Cs2KRbCa4Sb4 (I4mm) by SCAN (remark: doubtful) → hole mass (harmonic mean over directions) 2.949 m_e